CdI2-type manganese diiodide by r2SCAN+U+rVV10 shifted to the HSE06 gap → energy at which direct absorption first reaches 1 per micrometre 4.00 eV, theoretical absorption threshold measured from the band-gap energy 0.74 eV, energy at which direct absorption first reaches 10 per micrometre 4.30 eV, absorption coefficient at 589 nm from direct transitions 0.00 per μm, photovoltaic efficiency limit of a 0.5 μm film from direct optical transitions 0.2 %
orthorhombic FrFePO4·6H2O (space group Imm2, #44) by r2SCAN+U shifted to the HSE06 gap → energy at which direct absorption first reaches 1 per micrometre 6.12 eV, theoretical absorption threshold measured from the band-gap energy 2.54 eV, energy at which direct absorption first reaches 10 per micrometre 7.33 eV, absorption coefficient at 589 nm from direct transitions 0.00 per μm, photovoltaic efficiency limit of a 0.5 μm film from direct optical transitions 0.0 %
tetragonal Li2BaPa2O7 (space group I4/mmm, #139) by r2SCAN shifted to the HSE06 gap+SOC → energy at which direct absorption first reaches 1 per micrometre 5.03 eV, theoretical absorption threshold measured from the band-gap energy 0.51 eV, energy at which direct absorption first reaches 10 per micrometre 5.85 eV, absorption coefficient at 589 nm from direct transitions 0.00 per μm, photovoltaic efficiency limit of a 0.5 μm film from direct optical transitions 0.0 %
Eu2BrClF2 (space group P4mm) by r2SCAN shifted to the HSE06 gap → energy at which direct absorption first reaches 1 per micrometre 3.36 eV, theoretical absorption threshold measured from the band-gap energy 0.16 eV, energy at which direct absorption first reaches 10 per micrometre 4.41 eV, absorption coefficient at 589 nm from direct transitions 0.00 per μm, photovoltaic efficiency limit of a 0.5 μm film from direct optical transitions 1.8 %
monoclinic GeO2 (germanium oxide) (space group C2/m, #12) by r2SCAN shifted to the HSE06 gap → energy at which direct absorption first reaches 1 per micrometre 4.91 eV, theoretical absorption threshold measured from the band-gap energy 0.64 eV, energy at which direct absorption first reaches 10 per micrometre 6.16 eV, absorption coefficient at 589 nm from direct transitions 0.00 per μm, photovoltaic efficiency limit of a 0.5 μm film from direct optical transitions 0.0 %
CeHf7O16 (space group P1) by r2SCAN shifted to the HSE06 gap → energy at which direct absorption first reaches 1 per micrometre 3.77 eV, theoretical absorption threshold measured from the band-gap energy 0.09 eV, energy at which direct absorption first reaches 10 per micrometre 4.32 eV, absorption coefficient at 589 nm from direct transitions 0.00 per μm, photovoltaic efficiency limit of a 0.5 μm film from direct optical transitions 0.4 %
rhombohedral ScAl(BO3)2 (space group R-3, #148) by r2SCAN shifted to the HSE06 gap → energy at which direct absorption first reaches 1 per micrometre 6.77 eV, theoretical absorption threshold measured from the band-gap energy 0.33 eV, energy at which direct absorption first reaches 10 per micrometre 6.93 eV, absorption coefficient at 589 nm from direct transitions 0.00 per μm, photovoltaic efficiency limit of a 0.5 μm film from direct optical transitions 0.0 %
MgSeO4 (space group Cmce) by r2SCAN shifted to the HSE06 gap → energy at which direct absorption first reaches 1 per micrometre 5.97 eV, theoretical absorption threshold measured from the band-gap energy 0.74 eV, energy at which direct absorption first reaches 10 per micrometre 6.44 eV, absorption coefficient at 589 nm from direct transitions 0.00 per μm, photovoltaic efficiency limit of a 0.5 μm film from direct optical transitions 0.0 %
C18H14ClF3O2 (space group P21) by r2SCAN+rVV10 shifted to the HSE06 gap → energy at which direct absorption first reaches 1 per micrometre 4.74 eV, theoretical absorption threshold measured from the band-gap energy 0.19 eV, energy at which direct absorption first reaches 10 per micrometre 4.93 eV, absorption coefficient at 589 nm from direct transitions 0.00 per μm, photovoltaic efficiency limit of a 0.5 μm film from direct optical transitions 0.0 %
orthorhombic Na3IBr2 (space group Immm, #71) by r2SCAN+rVV10 shifted to the HSE06 gap → energy at which direct absorption first reaches 1 per micrometre 5.02 eV, theoretical absorption threshold measured from the band-gap energy 0.27 eV, energy at which direct absorption first reaches 10 per micrometre 5.98 eV, absorption coefficient at 589 nm from direct transitions 0.00 per μm, photovoltaic efficiency limit of a 0.5 μm film from direct optical transitions 0.0 %
Cs2PdF4 (space group P4/mmm) by r2SCAN shifted to the HSE06 gap → energy at which direct absorption first reaches 1 per micrometre 6.61 eV, theoretical absorption threshold measured from the band-gap energy 2.53 eV, energy at which direct absorption first reaches 10 per micrometre 6.85 eV, absorption coefficient at 589 nm from direct transitions 0.00 per μm, photovoltaic efficiency limit of a 0.5 μm film from direct optical transitions 0.0 %
tetragonal MgGaRhO4 (space group P4122, #91) by r2SCAN shifted to the HSE06 gap → energy at which direct absorption first reaches 1 per micrometre 3.62 eV, theoretical absorption threshold measured from the band-gap energy 0.48 eV, energy at which direct absorption first reaches 10 per micrometre 4.11 eV, absorption coefficient at 589 nm from direct transitions 0.00 per μm, photovoltaic efficiency limit of a 0.5 μm film from direct optical transitions 1.1 %
mcbirneyite (copper(II) orthovanadate) by r2SCAN shifted to the HSE06 gap → energy at which direct absorption first reaches 1 per micrometre 3.33 eV, theoretical absorption threshold measured from the band-gap energy 0.01 eV, energy at which direct absorption first reaches 10 per micrometre 3.48 eV, absorption coefficient at 589 nm from direct transitions 0.00 per μm, photovoltaic efficiency limit of a 0.5 μm film from direct optical transitions 2.1 %
rhombohedral Ba6Y2W3O18 (space group R-3m, #166) by r2SCAN shifted to the HSE06 gap → energy at which direct absorption first reaches 1 per micrometre 4.40 eV, theoretical absorption threshold measured from the band-gap energy 0.29 eV, energy at which direct absorption first reaches 10 per micrometre 4.81 eV, absorption coefficient at 589 nm from direct transitions 0.00 per μm, photovoltaic efficiency limit of a 0.5 μm film from direct optical transitions 0.0 %
trigonal Na2Zr(OH)6 (space group P-3, #147) by r2SCAN+rVV10 shifted to the HSE06 gap → energy at which direct absorption first reaches 1 per micrometre 6.94 eV, theoretical absorption threshold measured from the band-gap energy 0.03 eV, energy at which direct absorption first reaches 10 per micrometre 7.25 eV, absorption coefficient at 589 nm from direct transitions 0.00 per μm, photovoltaic efficiency limit of a 0.5 μm film from direct optical transitions 0.0 %
tetragonal C8H24N2O4S (space group P42/nmc, #137) by r2SCAN+rVV10 shifted to the HSE06 gap → energy at which direct absorption first reaches 1 per micrometre 7.42 eV, theoretical absorption threshold measured from the band-gap energy 1.56 eV, energy at which direct absorption first reaches 10 per micrometre 8.90 eV, absorption coefficient at 589 nm from direct transitions 0.00 per μm, photovoltaic efficiency limit of a 0.5 μm film from direct optical transitions 0.0 %
monoclinic SrAg2NiF6 (space group P21/c, #14) by r2SCAN+U shifted to the HSE06 gap → energy at which direct absorption first reaches 1 per micrometre 4.80 eV, theoretical absorption threshold measured from the band-gap energy 0.81 eV, energy at which direct absorption first reaches 10 per micrometre 6.76 eV, absorption coefficient at 589 nm from direct transitions 0.00 per μm, photovoltaic efficiency limit of a 0.5 μm film from direct optical transitions 0.0 %
monoclinic Sr2MgTeO6 (space group C2/m, #12) by r2SCAN shifted to the HSE06 gap → energy at which direct absorption first reaches 1 per micrometre 5.33 eV, theoretical absorption threshold measured from the band-gap energy 0.74 eV, energy at which direct absorption first reaches 10 per micrometre 5.87 eV, absorption coefficient at 589 nm from direct transitions 0.00 per μm, photovoltaic efficiency limit of a 0.5 μm film from direct optical transitions 0.0 %
Na3FeO3 (space group P21/c) by r2SCAN+U shifted to the HSE06 gap → energy at which direct absorption first reaches 1 per micrometre 3.90 eV, theoretical absorption threshold measured from the band-gap energy 0.12 eV, energy at which direct absorption first reaches 10 per micrometre 4.44 eV, absorption coefficient at 589 nm from direct transitions 0.00 per μm, photovoltaic efficiency limit of a 0.5 μm film from direct optical transitions 0.1 %
trigonal BaLaAgCl6 (space group P-31c, #163) by r2SCAN+rVV10 shifted to the HSE06 gap → energy at which direct absorption first reaches 1 per micrometre 5.35 eV, theoretical absorption threshold measured from the band-gap energy 0.05 eV, energy at which direct absorption first reaches 10 per micrometre 5.41 eV, absorption coefficient at 589 nm from direct transitions 0.00 per μm, photovoltaic efficiency limit of a 0.5 μm film from direct optical transitions 0.0 %
orthorhombic Rb2MgTe2 (space group Ibam, #72) by r2SCAN+rVV10 shifted to the HSE06 gap → energy at which direct absorption first reaches 1 per micrometre 3.40 eV, theoretical absorption threshold measured from the band-gap energy 0.29 eV, energy at which direct absorption first reaches 10 per micrometre 4.04 eV, absorption coefficient at 589 nm from direct transitions 0.00 per μm, photovoltaic efficiency limit of a 0.5 μm film from direct optical transitions 1.6 %
Cs3SmF6 (space group C2/m) by r2SCAN shifted to the HSE06 gap (remark: 4f levels left out) → energy at which direct absorption first reaches 1 per micrometre 8.26 eV, theoretical absorption threshold measured from the band-gap energy 0.26 eV, energy at which direct absorption first reaches 10 per micrometre 9.58 eV, absorption coefficient at 589 nm from direct transitions 0.00 per μm, photovoltaic efficiency limit of a 0.5 μm film from direct optical transitions 0.0 %
tetragonal LiNiIrF6 (space group P42nm, #102) by r2SCAN+U shifted to the HSE06 gap → energy at which direct absorption first reaches 1 per micrometre 4.44 eV, theoretical absorption threshold measured from the band-gap energy 0.16 eV, energy at which direct absorption first reaches 10 per micrometre 4.80 eV, absorption coefficient at 589 nm from direct transitions 0.00 per μm, photovoltaic efficiency limit of a 0.5 μm film from direct optical transitions 0.0 %
monoclinic BaGe2F6 (space group C2/c, #15) by r2SCAN shifted to the HSE06 gap → energy at which direct absorption first reaches 1 per micrometre 5.56 eV, theoretical absorption threshold measured from the band-gap energy 0.20 eV, energy at which direct absorption first reaches 10 per micrometre 5.65 eV, absorption coefficient at 589 nm from direct transitions 0.00 per μm, photovoltaic efficiency limit of a 0.5 μm film from direct optical transitions 0.0 %
La2AgS4 (space group P21/c) by r2SCAN shifted to the HSE06 gap → energy at which direct absorption first reaches 1 per micrometre 2.86 eV, theoretical absorption threshold measured from the band-gap energy 0.17 eV, energy at which direct absorption first reaches 10 per micrometre 3.37 eV, absorption coefficient at 589 nm from direct transitions 0.00 per μm, photovoltaic efficiency limit of a 0.5 μm film from direct optical transitions 6.0 %
hexagonal AcAgO2 (space group P63/mmc, #194) by r2SCAN shifted to the HSE06 gap → energy at which direct absorption first reaches 1 per micrometre 4.45 eV, theoretical absorption threshold measured from the band-gap energy 0.50 eV, energy at which direct absorption first reaches 10 per micrometre 4.61 eV, absorption coefficient at 589 nm from direct transitions 0.00 per μm, photovoltaic efficiency limit of a 0.5 μm film from direct optical transitions 0.0 %
monoclinic Ag3SnF7 (space group Cm, #8) by r2SCAN shifted to the HSE06 gap → energy at which direct absorption first reaches 1 per micrometre 3.39 eV, theoretical absorption threshold measured from the band-gap energy 0.51 eV, energy at which direct absorption first reaches 10 per micrometre 5.48 eV, absorption coefficient at 589 nm from direct transitions 0.00 per μm, photovoltaic efficiency limit of a 0.5 μm film from direct optical transitions 2.1 %
CrBrF6 (space group P21) by r2SCAN+rVV10 shifted to the HSE06 gap → energy at which direct absorption first reaches 1 per micrometre 4.93 eV, theoretical absorption threshold measured from the band-gap energy 0.03 eV, energy at which direct absorption first reaches 10 per micrometre 5.14 eV, absorption coefficient at 589 nm from direct transitions 0.00 per μm, photovoltaic efficiency limit of a 0.5 μm film from direct optical transitions 0.0 %
monoclinic CeAc2CoO6 (space group P21/c, #14) by r2SCAN+U shifted to the HSE06 gap → energy at which direct absorption first reaches 1 per micrometre 3.77 eV, theoretical absorption threshold measured from the band-gap energy 0.48 eV, energy at which direct absorption first reaches 10 per micrometre 3.92 eV, absorption coefficient at 589 nm from direct transitions 0.00 per μm, photovoltaic efficiency limit of a 0.5 μm film from direct optical transitions 0.6 %
monoclinic TlZnPO4 (thallium zinc phosphate) (space group P21, #4) by r2SCAN shifted to the HSE06 gap → energy at which direct absorption first reaches 1 per micrometre 5.25 eV, theoretical absorption threshold measured from the band-gap energy 0.17 eV, energy at which direct absorption first reaches 10 per micrometre 5.54 eV, absorption coefficient at 589 nm from direct transitions 0.00 per μm, photovoltaic efficiency limit of a 0.5 μm film from direct optical transitions 0.0 %
tetragonal CsLu(BH4)4 (space group I41/a, #88) by r2SCAN shifted to the HSE06 gap → energy at which direct absorption first reaches 1 per micrometre 7.67 eV, theoretical absorption threshold measured from the band-gap energy 0.03 eV, energy at which direct absorption first reaches 10 per micrometre 7.77 eV, absorption coefficient at 589 nm from direct transitions 0.00 per μm, photovoltaic efficiency limit of a 0.5 μm film from direct optical transitions 0.0 %
KCuMnS2 (space group Cmme) by r2SCAN shifted to the HSE06 gap → energy at which direct absorption first reaches 1 per micrometre 3.09 eV, theoretical absorption threshold measured from the band-gap energy 0.09 eV, energy at which direct absorption first reaches 10 per micrometre 3.28 eV, absorption coefficient at 589 nm from direct transitions 0.00 per μm, photovoltaic efficiency limit of a 0.5 μm film from direct optical transitions 3.6 %